N2H4* → NH2NH* + H* on Rh(211) by rev-vdW-DF2 (remark: this method missed its lab check) -> reaction barrier measured from the adsorbed reactant 0.73 eV, transition-state energy relative to the gas-phase reactant -1.06 eV
CF2O* → CFO* + F* on W(110) by r2SCAN+rVV10//rev-vdW-DF2 (remark: the same calculation in rev-vdW-DF2 missed its lab check; the saddle is mainly another motion than the bond's breaking) -> reaction barrier measured from the adsorbed reactant 0.26 eV, transition-state energy relative to the gas-phase reactant -1.36 eV